Computed values

When Li2CuP (F-43m) (on the lattice of Li2CuAs) is calculated with HSE06, the theoretical band gap is 1.8 eV.